When a complex of substitutional C and interstitial Na (C_Si–Na_i) in diamond cubic silicon (net spin 0 μB at charge +1 and 1 μB at charge 0) is calculated with HSE06 (remark: one charge is never the lowest (negative U); the pair isn't bound at some charges; from an extrapolated curve; such values missed their lab check), the relaxation energy in charge state 0, from the equilibrium geometry of charge state +1 is 0.47 eV.